DFT results

amorphous WO3, reaction W-O + HF → W-F + H-O of one molecule with one W-O bond, at one 1.71 Å bond picked for a low transition state, with the attacked W bonded to 5 O, and the leaving O to 1 W by r²SCAN+rVV10 (remark: barely checked against measurements; a learned potential made the glass; its cells are open ones, with large voids; probably about 0.2 eV too low, to judge by coupled cluster on molecules; the search is unsure in glasses with a metal; the attacked bond doesn't fully break; a higher saddle may lie on the way) -> energy of the activated complex relative to the free gas and the bare glass -0.51 eV, ΔE‡ relative to the molecule's lowest minimum beside the bond 0.06 eV
amorphous-phase GeO2, reaction Ge-O + HBr → Ge-Br + H-O of one molecule with one Ge-O bond, one site chosen for a low-lying TS, d(Ge–O) = 1.75 Å, ∠Ge–O–Ge = 127°, 4 O on the attacked Ge, 2 Ge on the leaving O by rev-vdW-DF2 on r²SCAN+rVV10 geometries (remark: barely checked against measurements; a learned potential made the glass; probably about 0.2 eV too low, to judge by coupled cluster on molecules; the highest of 2 saddles) -> energy of the activated complex relative to the free gas and the bare glass -0.02 eV, ΔE‡ relative to the molecule's lowest minimum beside the bond 0.46 eV
porous organosilicate glass (SiCOH) with two methyl groups to three Si (modelled as Si27C18O45H54), reaction Si-O + CH3OH → Si-OCH3 + H-O of one molecule with one Si-O bond, mean over 3 typical bonds by rev-vdW-DF2 on r²SCAN+rVV10 geometries (remark: barely checked against measurements; the glass is a bond-switching model; probably about 0.2 eV too low, to judge by coupled cluster on molecules) -> energy of the activated complex relative to the free gas and the bare glass 1.31 eV, ΔE‡ relative to the molecule's lowest minimum beside the bond 1.72 eV
Si40C44H60 model of a-SiC:H at 42 at% H, reaction Si-Si + H2S → Si-SH + H-Si of one molecule with one Si-Si bond, at one 2.39 Å bond picked for a low product, with the attacked Si bonded to 2 C and 2 Si, and the leaving Si to 1 H, 2 C and 1 Si at angles of 98°, 116° and 116° to the bond by rev-vdW-DF2 on r²SCAN+rVV10 geometries (remark: barely checked against measurements; the glass is a bond-switching model; other bonds change too; probably about 0.2 eV too low, to judge by coupled cluster on molecules) -> energy of the activated complex relative to the free gas and the bare glass 1.87 eV, ΔE‡ relative to the molecule's lowest minimum beside the bond 1.45 eV
amorphous SiO2 surface bearing 4.1 OH per square nanometer, etch step (*O)SiF3 + FNO(g) → *ONO + SiF4(g) (FNO breaking the last Si-O back bond; once the site has reacted with 2 HF), reacting Si initially has nearest neighbors F at 1.56, 1.57 and 1.57 Å and O at 1.60 Å and loses its bond to the one at 1.60 Å, 1.45 nm² cell by HSE06-D3(BJ)//r²SCAN+rVV10 with a ωB97M-V cluster correction (remark: r2SCAN+rVV10 missed its lab check on barriers; a lower path may exist; one patch of a glass that a learned potential made; one site of one small amorphous model; the surface is metastable, as it has a lower form) -> barrier height relative to the separated reactants 0.03 eV
amorphous-phase Y2O3, reaction Y-O + H2 → Y-H + H-O of one molecule with one Y-O bond, lowest value found among bonds of this type by r²SCAN+rVV10 (remark: barely checked against measurements; a learned potential made the glass; probably about 0.2 eV too low, to judge by coupled cluster on molecules; the search is unsure in glasses with a metal; the molecule may have easier ways to react) -> energy of the activated complex relative to the free gas and the bare glass 0.25 eV
amorphous GeSe, reaction Ge-Se + CH3OH → Ge-OCH3 + H-Se of one molecule with one Ge-Se bond, at one 2.41 Å bond picked for a low transition state and for a low product, with the attacked Ge bonded to 1 Se and 3 Ge, and the leaving Se to 2 Ge at an angle of 113° to the bond by PBE0-D3(BJ) on r²SCAN+rVV10 geometries (remark: barely checked against measurements; a learned potential made the glass; probably about 0.2 eV too low, to judge by coupled cluster on molecules; the attacked bond doesn't fully break) -> energy of the activated complex relative to the free gas and the bare glass 1.00 eV, ΔE‡ relative to the molecule's lowest minimum beside the bond 1.79 eV
amorphous-phase La2Si2O7, reaction La-O + H2 → La-H + H-O of one molecule with one La-O bond, averaged over 3 representative bonds by r²SCAN on r²SCAN+rVV10 geometries (remark: barely checked against measurements; a learned potential made the glass; probably about 0.2 eV too low, to judge by coupled cluster on molecules; the search is unsure in glasses with a metal; many such bonds gave no path; at some sites the attacked bond doesn't fully break) -> energy of the activated complex relative to the free gas and the bare glass 2.08 eV
amorphous SiO_x network with stoichiometry x = 1.75 (represented by Si40O70), reaction Si-O + HBr → Si-Br + H-O of one molecule with one Si-O bond, averaged over 3 representative bonds by rev-vdW-DF2 on r²SCAN+rVV10 geometries (remark: barely checked against measurements; the glass is a bond-switching model; probably about 0.2 eV too low, to judge by coupled cluster on molecules; at some sites the attacked bond doesn't fully break; at some sites a higher saddle may lie on the way) -> energy of the activated complex relative to the free gas and the bare glass 1.54 eV, ΔE‡ relative to the molecule's lowest minimum beside the bond 1.29 eV
amorphous LaAlO3, reaction La-O + H2 → La-H + H-O of one molecule with one La-O bond, at one 2.22 Å bond picked for a low product, with the attacked La bonded to 6 O, and the leaving O to 3 La at angles of 118° and 127° to the bond by r²SCAN on r²SCAN+rVV10 geometries (remark: barely checked against measurements; a learned potential made the glass; probably about 0.2 eV too low, to judge by coupled cluster on molecules; the search is unsure in glasses with a metal; the attacked bond doesn't fully break) -> energy of the activated complex relative to the free gas and the bare glass 0.66 eV, ΔE‡ relative to the molecule's lowest minimum beside the bond 0.49 eV
bridged organosilica glass (SiCOH) with 25% CH2 and 75% O bridges (simulated as Si32C16O48H32), reaction Si-O + H2S → Si-SH + H-O of one molecule with one Si-O bond, site selected for a low-energy activated complex, Si–O distance 1.64 Å, first shell of 3 O and 1 C for the attacked Si and 2 Si for the leaving O, Si–O–Si = 135° by PBE0-D3(BJ) on r²SCAN+rVV10 geometries (remark: barely checked against measurements; the glass is a bond-switching model; probably about 0.2 eV too low, to judge by coupled cluster on molecules) -> energy of the activated complex relative to the free gas and the bare glass 1.41 eV, ΔE‡ relative to the molecule's lowest minimum beside the bond 1.61 eV
hydrogenated amorphous silicon carbon nitride (SiCN:H) with 21 at.% H (model composition Si46N32C26H28), reaction Si-C + H2 → Si-H + H-C of one molecule with one Si-C bond, lowest value found among bonds of this type by rev-vdW-DF2 on r²SCAN+rVV10 geometries (remark: barely checked against measurements; the glass is a bond-switching model; this glass's gap and easiest reactions may be those of defects; probably about 0.2 eV too low, to judge by coupled cluster on molecules) -> energy of the activated complex relative to the free gas and the bare glass 1.49 eV